Computed values

| formula | space group | system | functional | remark | result |
|---|---|---|---|---|---|
| amorphous Ga-Zn oxide (Ga:Zn = 2:1) | - | O atom (bonded to 2 Ga and 2 Zn at 1.90 to 2.09 Å), defect-free, quenched sample 8 | r2SCAN with semicore states | such values missed their lab check; a learned potential made the glass | ¹⁷O quadrupolar coupling constant C_Q -2.10 MHz |
| Pd monomer at a close-packed step on Cu(100) | - | - | transition-state theory on RPBE with r2SCAN+rVV10's prefactor | the same calculation in r2SCAN+rVV10 missed its lab check on barriers; the prefactor is assumed, and may be tenfold off | step-down rate per path via exchange with a step-edge atom at 25 °C 150 s⁻¹; step-down rate per path via exchange with a step-edge atom at 100 °C 18000 s⁻¹; step-down rate per path via exchange with a step-edge atom at 250 °C 4e+06 s⁻¹; step-down rate per path via exchange with a step-edge atom at 400 °C 8.2e+07 s⁻¹ |
| AlN | - | O–H defect pair (O_{N}–H_{i}), net spin 1 μB at charge +1 and 0 μB at charge 0 | HISS | one charge is never the lowest (negative U); this method missed its lab check | (+1/0) charge transition level above the VBM 1.86 eV; (+1/0) charge transition level below the CBM 4.76 eV |
| Ag | Fm-3m | Be on Ag's site | DFT (r2SCAN) | not checked against measurements | dissolution energy of Be, referenced to bulk Be 1.04 eV |
| bare Au(111) surface | - | ordered monolayer of the thiol C6H5F9S (R-SH → RS* + ½ H2, R = 1H,1H,2H,2H-perfluorohexyl), 2.29 molecules per nm², 1 per cell | r2SCAN+rVV10 on rev-vdW-DF2 geometries | not checked against measurements; without the herringbone reconstruction | work function of the bare surface 5.29 eV |
| α-quartz SiO2 | P3221 | B on Si's site next to S on O's site, charge 0, spin 1/2, about C1 symmetry, nucleus: S with 1 Si at 2.09 Å, part of the defect and with the most spin | DD-PBE0 on HSE06 geometries | - | ³³S quadrupolar coupling constant C_Q -43.2 MHz; ∫(ρ↑ − ρ↓) dV over the atom's Voronoi cell 0.887 electrons |
| tetragonal NbAl3 | I4/mmm | D022 structure, in compression along [100], other stresses relaxed | DFT-PBEsol | not checked against measurements; in r2SCAN an instability sets in before the peak | ideal compressive strength (first maximum of the true stress) 22.0 GPa; compressive strain (L_0 − L)/L_0 at the stress peak 12 % |
| wurtzite ZnO | P63mc | Ag on Zn's site next to Al on Zn's site, charge 0, C1 symmetry, local vibrational mode: the 6th highest of 8, in a phonon gap | DFT (r2SCAN) | - | tilt of the defect Al atom's oscillation direction away from the c-axis 78 degrees |
| H-modified Mo(110) (3.6 H nm⁻² added to the bare surface) | - | recoil ejection of MoH from the surface, kick along the outward normal to the group MoH as a whole with ligands that it shared with its neighbours, which has 10 Mo-Mo and 2 H-Mo bonds to the surface and whose Mo lies 1.07 Å below the highest atom, 0.84 nm² cell at 0 K | r2SCAN+rVV10 on r2SCAN geometries | the same calculation in r2SCAN missed its lab check on differences between elements' cohesive energies | frozen-geometry removal energy E_rem of neutral MoH 9.03 eV |
| monoclinic HfO2 | - | Sn–N defect pair (Sn_{Hf}–N_{i}), charge +2, spin 1/2, about C1 symmetry, nucleus: N with 2 O at 1.34 to 1.37 Å and 4 Hf at 2.38 to 2.94 Å, part of the defect and with the most spin | DD-PBE0 on HSE06 geometries | - | ¹⁴N isotropic hyperfine coupling constant 42.0 MHz; ¹⁴N anisotropic hyperfine constant b (A∥ = a + 2b) 42.0 MHz; ¹⁴N NQCC 5.16 MHz; ∫(ρ↑ − ρ↓) dV over the atom's Voronoi cell 0.662 electrons |
| monoclinic ZrO2 | P21/c | F on O's site next to Sc on Zr's site, charge +1, spin 1/2, on the O site with 3 Zr at a mean 2.09 Å, about C1 symmetry, nucleus: O with 3 Zr at 2.04 to 2.22 Å, 2.69 Å from the atom with the most spin | r2SCAN on HSE06 geometries | - | e²qQ/h for ¹⁷O -1.83 MHz; ∫(ρ↑ − ρ↓) dV over the atom's Voronoi cell 0.086 electrons |
| P on Si's site with added H near the interface of HfO2/SiO2 on Si0.75Ge0.25(001) strained to Si | - | 7.3 Å into the Si0.75Ge0.25 from interface 1, the upper (001) face of Si0.75Ge0.25 against SiO2 | DFT (r2SCAN) | one site in one model; one charge is only metastable; the passivant doesn't stay bonded at the defect; its depth differs with its charge; the same calculation in HSE06 missed its lab check | Fermi level position above the Si0.75Ge0.25 VBM where the stable charge state changes between +2 and 0 -0.09 eV; Fermi level position above the Si0.75Ge0.25 VBM where the stable charge state changes between +1 and 0 -0.21 eV |
| gas-phase dissociative ionization e⁻ + CoCp(CO)(OH2) → CoCp(CO)⁺ + H2O + 2 e⁻ | - | - | PBE0-D3(BJ)//ωB97X-D3(BJ) | not checked against measurements; a ground state's spin is unsure | thermochemical reaction threshold ΔE(0 K) 7.54 eV |
| Ge dangling bond back-bonded to three Ge atoms near the GeO2/Ge(001) interface | - | 0.9 Å into the Ge from interface 1, total charge 0, reaction: Ge-H + HCl → Ge-Cl + H2 | r2SCAN+rVV10 | one path at one site in one model; not checked against measurements | IS energy vs. isolated neutral passivated site + HCl(g) -0.11 eV; transition-state energy relative to the isolated neutral passivated site and gas-phase HCl 1.57 eV; final-state energy relative to the isolated neutral passivated site and gas-phase HCl 0.51 eV; reaction energy at infinite separation of reactants and products -0.14 eV |
| Si(110), with one H on each top Si atom | - | etch step (*Si)(*SiH)2Si• + Cl2(g) → (*Si)(*SiH)2SiCl + Cl(g) (the dangling bond taking Cl from Cl2), 1.25 nm² cell | RPBE//r2SCAN+rVV10 | not checked against measurements; other bonds change too | desorption energy E_des of the volatile product 1.47 eV |
| antiferrodistortive SrTiO3 | - | vacancy–H defect pair (Vac_{O}–H_{i}), charge +1, Cs but nearly C2v symmetry, local vibrational mode: the 3rd highest of 3, a bend or wag of H across its bonds to Ti and Ti | PBEsol at r2SCAN's lattice | the perfect host has unstable modes in r2SCAN; the H fills the vacancy; may lie within the host's longitudinal optical band | harmonic mode frequency ω (70-site supercell, Brillouin zone sampled at one point) 820 cm^-1 |
| wurtzite AlN with 8.33% Be and 8.33% Ge on the cation sublattice | - | stress-free, one quasi-random Al40Be4Ge4N48 cell, lowest unconstrained path found for polarization reversal in 48 formula units | r2SCAN+rVV10 | - | saddle-point volume per cation site 20.84 Å³; saddle-point c/a ratio 1.622; calculated electronic band gap (at the transition state) 3.48 eV |
| In2O3 (amorphous) | - | In atom (bonded to 5 O at 2.06 to 2.26 Å), defect-free, quenched sample 6 | r2SCAN with semicore states | such values missed their lab check, which had only other elements; a learned potential made the glass | ¹¹⁵In C_Q 103 MHz |
| [Ga(C6H4O2)3]³⁻ trianion in the aqueous phase | - | octahedral, singlet, ligand bound by 6 phenolic O; ligand, in any protonation state: catecholate | B3LYP-D4/C-PCM with 12 explicit outer waters | - | mean Ga–O(phenolic) bond length 2.000 angstrom; number of H-bonds donated to outer-shell waters 0.00; H-bond count with outer waters (solute as acceptor) 8 |
| HfZrO4 | Pc | Al on Zr's site next to La on Zr's site, polar orthorhombic phase, Hf and Zr in alternate (001) planes, charge -1, spin 1/2, about C1 symmetry, nucleus: Al with 4 O at 1.82 to 1.87 Å, part of the defect, 2.82 Å from the atom with the most spin | hybrid DFT (HSE06) | this charge is never the stable one | e²qQ/h of ²⁷Al -9.01 MHz; asymmetry of the EFG tensor 0.83; ∫(ρ↑ − ρ↓) dV over the atom's Voronoi cell -0.006 electrons; site-projected net spin of s character (PAW sphere) -0.001 electrons; integrated p spin density inside the atomic PAW sphere -0.003 electrons; d contribution to the site's PAW-sphere spin magnetisation -0.001 electrons |
| amorphous 3:1:1 indium-gallium-zinc oxide | - | In atom (bonded to 6 O; 3.51 Å from the defect) at an O vacancy holding one H (charge +1; as H on metal; the missing O was bonded to 3 In and 1 Zn; nearest metals In at 2.1 Å, In at 2.2 Å, Zn at 2.2 Å, In at 2.4 Å and Ga at 2.9 Å) | DFT (r2SCAN) | not checked against measurements; a learned potential made the glass; without the cell's charged background, about 0.2 eV higher per unit of positive charge; with the core hole its sign may differ | In 1s binding energy shift without final-state effects, relative to the In average in the defect-free film 0.52 eV; In 1s binding energy shift in the initial-state approximation, relative to the same atom without the defect 0.14 eV |
| Ru(Me-amd)2(CO)2 adsorbed on Ru(10-15) precovered with 1.8 Me-amd per nm² | - | 1.69 nm² cell, Me-amd: N,N'-dimethylacetamidinate | r2SCAN+rVV10//rev-vdW-DF2 | the same calculation in rev-vdW-DF2 missed its lab check on clean surfaces | chemisorption or physisorption energy (negative if bound) -4.81 eV |
| Si–O bond cleavage by H3PO4 in the low-k organosilicate cluster model Si(CH3)(OH)2-OSiH3 in aqueous solution | - | 6 further explicit waters, etchant at 1 mol/L, associative path | ωB97M-V/SMD//B3LYP-D4 | this method missed its lab check | complexation free energy at 25 °C (reactant complex minus separated reactants) 13.6 kJ/mol; free energy of TS1 with respect to the isolated reactants at 25 °C (Si–O formation with 2 H transfers) 69.5 kJ/mol; Gibbs energy of the Si–O cleavage transition state (TS2) at 25 °C measured from the reactants at infinite separation 67.5 kJ/mol; free energy of the product complex with respect to the isolated reactants at 25 °C 29.4 kJ/mol |
| clean RuAl(110) surface | - | ordered monolayer of the alkyne C14H26 (R-C≡CH → RCC* + ½ H2, R = dodecyl), 3.19 molecules per nm², 2 per cell | rev-vdW-DF2 | this kind of calculation missed its lab check; r2SCAN+rVV10's magnetism here may be an artefact; such tilts were far too large | avg. tail tilt vs. surface normal 56 degrees |